First-principles data

Q: What does DD-RSH-CAM give for C10H15N3O8 [P1] (at 4 GPa)?
A: The calculated lowest direct band-gap energy E_dir is 7.653 eV.

Q: What does GGA-PBEsol give for a two-dimensional (2D) nanosheet of thallium fluoride?
A: The average in-plane Young's modulus Y_2D is 14.36 N/m.

Q: What does PET-OMAD-S (machine-learned potential) give for GaMo₂Si [P6₃/mmc]?
A: The C44 is 161.5 GPa, the ν_VRH is 0.313, the v_L (polycrystal) is 5.997 km s⁻¹, the isotropic aggregate V_S is 3.132 km s⁻¹ and the Debye temperature derived from elastic moduli is 415.8 K.

Q: What does BEEF-vdW give for Al₃InPAs₃ [Pmm2]?
A: The formation energy is -0.43 eV atom⁻¹.

Q: What does r²SCAN give for Li₂MgSiSe₄ [I4̄2m]?
A: The median ħω of optical transitions is 6.829 eV.

Task: estimate the r²SCAN+D3(BJ) result for ordered SnS₁.₂₅Te₀.₇₅ [P3m1] (-1% uniaxial strain along [1-100]).
Answer: V/N 26.2 A^3/atom

Task: estimate the MACE-MPA-0 (machine-learned potential) result for Al₄CuNi₅ [P4/mmm].
Answer: bulk modulus 166 GPa

Task: estimate the r²SCAN result for NiSrO₂ [P4/mmm].
Answer: magnetic moment per atom 0.25 μB/atom

Task: estimate the r²SCAN+rVV10 result for C₈H₉NOS [P1̄] (at 4.5 GPa).
Answer: directional harmonic mean hole mass ⟨1/m_h*⟩⁻¹ 1.837 m₀

Q: What does PET-OMat-S (machine-learned potential) give for ZrRuCoAl [F-43m]?
A: The V/N is 14.7 A^3/atom.

Q: What does GGA-PBEsol give for Cu2GeTe3 [Imm2]?
A: The mean density of states in a window of roughly ±0.2 eV centred on E_F is 0.176 states/eV per atom.

Q: What does HSE06+D3 give for C₁₄H₁₈Ag₂Cl₄N₂ [C2/m] (+3% biaxial strain in the (001) plane)?
A: The unit-cell edge length a is 18.29 Å, the lattice parameter b is 7.006 Å, the unit-cell parameter c is 8.073 Å, the density ρ is 1.961 g/cm³, the mean distance to the closest neighbouring atom is 1.303 Å and the shortest center-to-vertex distance in the N coordination polyhedron is 1.346 Å.